clean W(110) surface, MoO2Br2 adsorbed on a full inhibitor layer of butanethiol (bound by BuSH → C4H9S* + ½ H2; 6.1 per nm²), less one molecule per cell,, in-plane cell area 1.48 nm² by r2SCAN+rVV10 (remark: not checked against measurements; it binds more strongly between the inhibitors; the adsorbed precursor is ionized, so this holds only at about one per cell; the reference layer relaxed to a lower form) -> molecular adsorption energy (negative if bound) -1.11 eV
amorphous MoO3 with 4.1 OH per nm² (a model of molybdenum's native oxide), reaction O-H* + MoCl5 → O-MoCl4* + HCl at a full inhibitor layer of bis(dimethylamino)dimethylsilane (bound by SiMe2(NMe2)2 + H* → SiC4H12N* + C2H7N; 2.0 per nm²), 1.46 nm² cell by rev-vdW-DF2//r2SCAN+rVV10 (remark: not checked against measurements; from a constrained structure, not a true saddle; its electronic state is in doubt; one patch of a glass that a learned potential made) -> ΔETS (vs. separated reactants) -0.09 eV, transition-state destabilization by the inhibitor (positive if raised), inhibited minus uninhibited surface at their respective best sites 0.12 eV
a-SiO2 (4.1 OH/nm²), reaction CCTBA → Co2(CO)5(C6H10)* + CO (CCTBA = dicobalt hexacarbonyl tert-butylacetylene) at a full inhibitor layer of (dimethylamino)trimethylsilane (bound by SiMe3(NMe2) + H* → SiC3H9* + C2H7N; 2.8 per nm²), less one molecule per cell,, in-plane cell area 1.45 nm² by r2SCAN+rVV10 (remark: not checked against measurements; one patch of a glass that a learned potential made; the slab has a lower form) -> ΔE_rxn (separated reactants → adsorbed products) 0.62 eV, overall energy change of reaction from isolated reactants to isolated products 0.74 eV
clean, unfunctionalized surface of amorphous HfO2, reaction [C6H5N]H* + HfCl4 → [C6H5N]HfCl3* + HCl at a full inhibitor layer of aniline (bound by aniline → C6H6N* + H*; 1.7 per nm²), less one molecule per cell,, 1.19 nm² slab cell, gas phase at 10 Pa by transition-state theory on rev-vdW-DF2//r2SCAN+rVV10 (remark: not checked against measurements; from a constrained structure, not a true saddle; one patch of a glass that a learned potential made; the reference layer relaxed to a lower form; the true top may be higher; with estimated vibrations) -> Arrhenius activation energy for reaction from the adsorbed state (250 °C) 1.75 eV, log10 of the forward rate constant from the adsorbed state (s⁻¹) at 250 °C -3.7, log10 of the reactive sticking coefficient at 250 °C 0.0
bare TiN(100) slab, reaction [C4H10N]* + Mo(CO)6 → [C4H10N]Mo(CO)5* + CO at a full inhibitor layer of butylamine (bound by BuNH2 → C4H10N* + ½ H2; 5.6 per nm²), in-plane cell area 1.78 nm² by optB88-vdW//r2SCAN+rVV10 (remark: not checked against measurements; from a constrained structure, not a true saddle) -> ΔETS (vs. separated reactants) 3.59 eV
clean Co(0001) surface, reaction Si(nPr)(OMe)3 → Si(nPr)(OMe)2* + OMe* (Si(nPr)(OMe)3 = trimethoxy(propyl)silane), 1.47 nm² slab cell, gas phase at 10 Pa by transition-state theory on r2SCAN+rVV10 (remark: this method missed its lab check on sticking probabilities; a higher saddle may lie on the way; a lower path may exist) -> log10 A (s⁻¹), reaction from the adsorbed state, 250 °C 12.2, log10 of the forward rate constant from the adsorbed state (s⁻¹) at 250 °C 5.4
Ru(0001) surface covered by a quarter monolayer of oxygen on hcp sites in a (2×2) pattern, HfCl4 adsorbed on a full inhibitor layer of butanethiol (bound by BuSH → C4H9S* + ½ H2; 5.7 per nm²), less one molecule per cell,, in-plane cell area 1.76 nm² by r2SCAN+rVV10 (remark: not checked against measurements; the reference layer relaxed to a lower form) -> molecular adsorption energy (negative if bound) -0.36 eV
bare β-Mo2N(001), reaction HfCl4 → HfCl3* + Cl*, 1.44 nm² slab cell, gas phase at 10 Pa by transition-state theory on r2SCAN+rVV10 (remark: this method missed its lab check on sticking probabilities; r2SCAN+rVV10's magnetism here may be an artefact; the product is barely a minimum; the slab has a lower form) -> lg(k_rev/s⁻¹), T = 250 °C 12.1
bare Cu(111), reaction HfCp(NMe2)3 → Hf(C5H5)(NMe2)2* + NMe2* (HfCp(NMe2)3 = (cyclopentadienyl)tris(dimethylamido)hafnium) at a full inhibitor layer of octylphosphonic acid (bound by OctPO3H2 → PC8H18O3* + ½ H2; 5.4 per nm²), less one molecule per cell,, 1.48 nm² cell, gas at 10 Pa by transition-state theory on optB88-vdW//r2SCAN+rVV10 (remark: not checked against measurements; a surface atom is drawn up, over an unknown barrier; from a constrained structure, not a true saddle; the inhibitors move aside, over an unknown barrier; the reference layer relaxed to a lower form; with estimated vibrations) -> log10 of the forward rate constant from the adsorbed state (s⁻¹) at 250 °C -33.5
distorted cubic TaN(100), bare, reaction [C6H6N]* + Hf(NMe2)4 → NMe2* + [C6H6N]Hf(NMe2)3* (Hf(NMe2)4 = tetrakis(dimethylamido)hafnium) at a full inhibitor layer of aniline (bound by aniline → C6H6N* + ½ H2; 3.9 per nm²), less one molecule per cell,, 1.54 nm² slab cell, gas phase at 10 Pa by transition-state theory on rev-vdW-DF2//r2SCAN+rVV10 (remark: not checked against measurements; an upper limit; from a constrained structure, not a true saddle; its electronic state is in doubt; the ideal slab's distortion is peculiar to this cell; the true top may be higher; with estimated vibrations) -> log10 of the forward rate constant from the adsorbed state (s⁻¹) at 250 °C -20.4
amorphous MoO3 with 4.1 OH per nm² (a model of molybdenum's native oxide) versus amorphous SiO2 with 4.1 OH per nm², initial uptake of (1-ethyl-1,4-cyclohexadiene)(ethylbenzene)ruthenium with no inhibitor, precursor at 10 Pa by transition-state theory on optB88-vdW//r2SCAN+rVV10 (no better than guessing on published processes) (remark: r2SCAN+rVV10 missed its lab check on sticking probabilities; first steps on ideal surfaces, not a film's selectivity; one patch of a glass that a learned potential made; the reference surface relaxed to a lower form; the slab has a lower form; this approach missed its lab check on selectivity; uptake on SiO2 is rough; uptake on oxidised Mo may be too high) -> log10 of the uptake rate on oxidised Mo over that on SiO2 at 150 °C 0.9
hexagonal La2O3(0001) surface with a hydroxyl density of 10.0 OH/nm², reaction Ru(dmbd)(CO)3 → RuC9H10O3* (in which the surface's O-H bond parts; Ru(dmbd)(CO)3 = tricarbonyl(2,3-dimethylbutadiene)ruthenium), in-plane cell area 1.20 nm² by HSE06-D3(BJ)//r2SCAN+rVV10 (remark: r2SCAN+rVV10 missed its lab check on barriers; the slab has a lower form; the surface has many forms, and lower ones may exist) -> reaction barrier from the adsorbed state 0.70 eV, ΔETS (vs. separated reactants) -0.33 eV
clean Ru(0001) vs. GaN(0001) with 75% of the surface Ga atoms terminated by OH and 25% by H2O, initial uptake of bis(ethylcyclopentadienyl)ruthenium with no inhibitor, 10 Pa precursor partial pressure by transition-state theory on optB88-vdW//r2SCAN+rVV10 (no better than guessing on published processes) (remark: r2SCAN+rVV10 missed its lab check on sticking probabilities; first steps on ideal surfaces, not a film's selectivity; the slab has a lower form; this approach missed its lab check on selectivity; uptake on GaN may be too low; uptake on Ru(0001) may be too high) -> log10 of the relative uptake rate on Ru(0001) versus GaN at 150 °C 22.1, log10 of the relative uptake rate on Ru(0001) versus GaN at 250 °C 18.9, log10 of the relative uptake rate on Ru(0001) versus GaN at 350 °C 16.7
native oxide of Co metal (wurtzite CoO(0001) model, 5.7 bridging OH groups per nm²), MoCl5 adsorbed on a full inhibitor layer of butylphosphonic acid (bound by BuPO3H2 → PC4H10O3* + H*; 2.8 per nm²), less one molecule per cell,, 1.40 nm² slab cell, gas phase at 10 Pa by transition-state theory on HSE06-D3(BJ)//r2SCAN+rVV10 (remark: not checked against measurements; its electronic state is in doubt; with estimated vibrations) -> log10 θ_mol,eq (fractional, non-reactive) at 400 °C -0.7
disordered RuO2 layer on Ru(0001), with 3.8 OH per nm² (a model of ruthenium's native oxide), carrying the product of WF6 → WF5* + F* (with further changes of bonds), reaction WF5* + H2 → WHF4* + HF, 1.57 nm² slab cell, gas phase at 10 Pa by transition-state theory on rev-vdW-DF2//r2SCAN+rVV10 (remark: not checked against measurements; its electronic state is in doubt; one patch of a glass that a learned potential made; the precursor's own reaction is doubtful) -> Arrhenius activation energy for reaction from the adsorbed state (250 °C) 1.52 eV, log10 of the forward rate constant from the adsorbed state (s⁻¹) at 250 °C -3.8, lg(k_rev/s⁻¹), T = 250 °C 10.5, log10 of the reactive sticking coefficient at 250 °C -17.1
Cl-terminated Si0.5Ge0.5(100)-(2×1) (one Cl per dimer atom), reaction Cl* + Si3H8 → H* + SiH(SiH3)2Cl, in-plane cell area 1.22 nm² by r2SCAN+rVV10 (remark: one random arrangement of the alloy) -> Si–Cl separation at the saddle point for the bond that forms 2.66 Å, H–Ge separation at the saddle point for the bond that forms 1.64 Å, Si–H separation at the saddle point for the bond that breaks 1.68 Å, Cl–Ge separation at the saddle point for the bond that breaks 3.05 Å, lower bound on the magnitude of the imaginary vibrational frequency at the transition state 150 1/cm, ZPE correction to the transition-state energy, relative to the separated reactants 0.03 eV
amorphous Al2O3 carrying chemisorbed O-Ru(EtCp)* (from Ru(EtCp)(dmpd) + O-H*, Hdmpd eliminated), 7.2 OH per nm², H2 adsorbed, 1.11 nm² slab cell, gas phase at 10 Pa by transition-state theory on HSE06-D3(BJ)//r2SCAN+rVV10 (remark: not checked against measurements; a bond of the adsorbed molecule is much longer than in the gas; one patch of a glass that a learned potential made; the slab has a lower form) -> log10 θ_mol,eq (fractional, non-reactive) at 250 °C -9.6
amorphous WO3 with 4.1 OH per nm² (a model of tungsten's native oxide), reaction C4H10O3P* + H2 → BuPO3H2 + H* at a full inhibitor layer of butylphosphonic acid (bound by BuPO3H2 + OH* → PC4H10O3* + H2O; 1.4 per nm²), 1.46 nm² cell by HSE06-D3(BJ)//r2SCAN+rVV10 (remark: r2SCAN+rVV10 missed its lab check on layers' densities and losses; one patch of a glass that a learned potential made) -> ΔE_rxn (separated reactants → adsorbed products) 0.94 eV
clean Mo(110) surface, (tert-butylimido)tris(dimethylamido)tantalum adsorbed on a full inhibitor layer of butanethiol (bound by BuSH → C4H9S* + ½ H2; 5.9 per nm²), less one molecule per cell,, in-plane cell area 1.54 nm² by transition-state theory on optB88-vdW//r2SCAN+rVV10 (remark: not checked against measurements; its electronic state is in doubt; with estimated vibrations) -> log10 k_des (k_des in s⁻¹) for desorption of the intact molecule at 150 °C 9.5, log10 k_des (k_des in s⁻¹) for desorption of the intact molecule at 250 °C 11.5, log10 k_des (k_des in s⁻¹) for desorption of the intact molecule at 350 °C 12.8
bare TiN(100) versus amorphous SiO2 with 4.1 OH per nm², initial uptake of trihydrido(trimethylamine)aluminium with no inhibitor, precursor at 10 Pa by transition-state theory on r2SCAN+rVV10 (no better than guessing on published processes) (remark: this method missed its lab check on sticking probabilities; first steps on ideal surfaces, not a film's selectivity; one patch of a glass that a learned potential made; the slab has a lower form; this approach missed its lab check on selectivity; uptake on TiN(100) may be too high) -> log10(rate on TiN(100) / rate on SiO2) at 150 °C 0.0, log10(rate on TiN(100) / rate on SiO2) at 250 °C 0.0, log10(rate on TiN(100) / rate on SiO2) at 350 °C -0.2
Si(100)-2×1 fully covered by H–Si–Si–OH dimers with the same orientation along the row, reaction O-H* + HfCp(NMe2)3 → O-Hf(NMe2)3* + CpH (HfCp(NMe2)3 = (cyclopentadienyl)tris(dimethylamido)hafnium), 1.18 nm² slab cell, gas phase at 10 Pa by transition-state theory on r2SCAN+rVV10 (remark: this method missed its lab check on sticking probabilities; a higher saddle may lie on the way; a lower path may exist; with estimated vibrations) -> log10 A (s⁻¹), reaction from the adsorbed state, 250 °C 13.6, log10 of the forward rate constant from the adsorbed state (s⁻¹) at 250 °C 4.3
amorphous Ta2O5 (4.7 OH per nm²) that has undergone O-H* + MoOF4 → O-MoOF3* + HF, H2 adsorbed, in-plane cell area 1.27 nm² by r2SCAN+rVV10 (remark: one patch of a glass that a learned potential made; the precursor's own reaction is doubtful; the slab has a lower form) -> adsorption-induced change in cell dipole moment, positive with the positive end outward -0.01 e Å, zero-point energy (ZPE) contribution to the adsorption energy 0.04 eV, ΔS_ads^harm at 250 °C, 1 bar -60 J/(mol K)
hydroxylated rutile SnO2(110), with 4.7 terminal OH and 4.7 bridging OH per nm², reaction O-H* + Ru(dmbd)(CO)3 → O-Ru(CO)3(dmbd·H)* (Ru(dmbd)(CO)3 = tricarbonyl(2,3-dimethylbutadiene)ruthenium), 1.29 nm² cell, gas at 10 Pa by transition-state theory on rev-vdW-DF2//r2SCAN+rVV10 (remark: this method missed its lab check on sticking probabilities; other bonds change too; sensitive to the slab's thickness; the saddle may be that of another motion; with estimated vibrations) -> Arrhenius activation energy for reaction from the adsorbed state (250 °C) 1.18 eV, log10 of the forward rate constant from the adsorbed state (s⁻¹) at 250 °C 0.5, lg(k_rev/s⁻¹), T = 250 °C 4.7, log10 of the gross forward rate per site in s⁻¹ at 250 °C, not corrected for the reverse reaction -8.9
a-InGaZnO4 (6.9 OH/nm²), reaction O-H* + Ru(tmm)(CO)3 → O-Ru(CO)3(tmm·H)* (Ru(tmm)(CO)3 = tricarbonyl(trimethylenemethane)ruthenium) at a full inhibitor layer of aniline (bound by aniline + OH* → C6H6N* + H2O; 4.3 per nm²), 1.16 nm² slab cell, gas phase at 10 Pa by transition-state theory on r2SCAN+rVV10 (remark: not checked against measurements; from a constrained structure, not a true saddle; one patch of a glass that a learned potential made; the final products' energy is unknown; the slab has a lower form; with estimated vibrations) -> log10(r_net / s⁻¹) per site at 150 °C, competing reactions neglected -36.6, log10(r_net / s⁻¹) per site at 250 °C, competing reactions neglected -29.7, log10(r_net / s⁻¹) per site at 350 °C, competing reactions neglected -25.1